Simulation summary

Pt₃Ga₂ (space group R3̄c, No. 167) / DFT-PBEsol / incompressibility 180 GPa